At the GGA-PBEsol level, Au2CdPbS3Te (#8) (same cell size and shape as Ag2CdPbS3Te) shows a calculated band-gap energy of 0.00 eV.
According to DD-r2SCANH, rhombohedral S (R-3) (at 0.5 GPa) has a calculated band-gap energy of 3.82 eV. As measured, S (native sulfur, Fddd) at ambient pressure has a band gap of 2.6 eV (approximate).
According to HSE06, Fe3NiN4 (#215) has a calculated band-gap energy of 0.00 eV.
According to HSE06, Cu2CdGeSeS3 (Cm) (Cm order with 67% unlike pairs) has a calculated band-gap energy of 1.52 eV.